crystal  symmetry  functional  result
Tl$_2$MnF$_4$  I4/mmm  r2SCAN+U  net magnetic moment μ 0.00 Bohr magnetons per atom
YbCoGeH  P4/nmm  r2SCAN  calculated bandgap energy 0.00 eV
K3TeO3F3  R3  r2SCAN  E$_{hull}$ 0.0 meV atom⁻¹; cohesive energy E$_c$ 3.75 eV per atom; density 3.40 g/cm3; SOC-corrected formation energy -2.142 eV per atom
Cs$_2$KThAt$_6$  P4/mmm  r2SCAN+rVV10  absolute value of the spin moment μ$_S$ at the Th site (SOC included) 0.37 μB; total spin magnetization with SOC 0.95 μB per formula unit
KAt  Fm$\bar{3}$m  r2SCAN shifted to the HSE06 gap with spin–orbit coupling  lowest photon energy with direct absorption coefficient α$_{dir}$ ≥ 10 μm⁻¹ 4.36 eV; coefficient of direct absorption for 589 nm light 0.00 per μm; ideal solar cell efficiency for a 0.5 μm thick absorber with direct absorption only 3.3 %
Sr$_2$ZnAl$_3$  Cm  r2SCAN  mean atoms-in-molecules (AIM) charge on Sr 1.28 e; mean atoms-in-molecules (AIM) charge on Zn -0.97 e; mean atoms-in-molecules (AIM) charge on Al -0.53 e
BaVOF$_4$  Fdd2  HSE06  calculated E$_g$^dir 4.18 eV
Ti$_3$Ni$_3$N  Fd$\bar{3}$m  r2SCAN  C$_{11}$ 390 GPa; C$_{12}$ 129 GPa; C$_{44}$ 98.8 GPa